First-principles data

Cd₂Zn₃S₅(100) surface (C2, #5), film thickness 17.6 Å by DFT-HSE06 → E_vac − E_CBM 4.18 eV